Computed values

[MACE-MPA-0 (machine-learned potential)] MgRuO4 [P2/c] (remark: without LO-TO splitting): highest zone-center phonon frequency = 733 cm⁻¹
[DFT-HSE06] Ca3Ga2Ge4 [C2/m]: density of states within about 0.4 eV of the Fermi level = 0.118 states/eV per atom
[DFT-r2SCAN] Ca2RuAg3O6 [C2/m] (remark: not the ground state): largest spin moment on one atom = 1.794 μB
[DFT-r2SCAN] In7P4As3 [Cm]: formation energy = -0.38 eV per atom
[DFT-PBEsol] α-Sr2VO4, Mg-on-vanadium substitution (Mg_{V}), sublattice concentration 1/5: density of states within about 0.4 eV of the Fermi level = 0.298 states/eV per atom, spin polarisation near the Fermi level = 31.43 %, net spin moment of the cell = 1.197 μB, largest spin moment on one atom = 0.231 μB
[DFT-HSE06] CaAg2GeF8 [Cmmm], neutral missing F atom (VF) (3-fold site), supercell size: 24 atoms: theoretical widest gap near the Fermi level = 1.670 eV, theoretical gap between filled and empty levels = 0.609 eV, net spin moment of the cell = 1 μB, largest spin moment on one atom = 0.105 μB
[DFT-PBEsol] CuGe [P63/mmc], (10-10)-oriented surface, d_slab = 13.1 Å: work function = 4.56 eV
[HISS] Ti6GaC [R-3], (11-20)-oriented surface, d_slab = 3.9 Å: theoretical band gap = 0.00 eV
[DFT-r2SCAN] PtAuAg2 [C2/m], (010) surface, 7.1 Å film: surface energy = 1.28 J/m²
[r2SCAN+D3(BJ)] Zr2TiTe6 [C2/m], 2D sheet, 1L nanosheet: mean distance to the nearest neighbour = 2.837 Å, height between the outermost atoms = 3.608 Å, lattice constant a = 3.920 Å, lattice constant b = 20.37 Å
[DFT-r2SCAN] BaPtPdAl2 [Cmme]: lattice constant a = 6.372 Å, lattice constant b = 6.374 Å, lattice constant c = 10.39 Å, density = 7.755 g/cm³, mean distance to the nearest neighbour = 2.740 Å, shortest distance between two atoms = 2.552 Å
[DFT-r2SCAN] β-tellurium trioxide, Zr-on-Te substitution (ZrTe), sublattice concentration 1/8: net spin moment of the cell = 2 μB, largest spin moment on one atom = 0.144 μB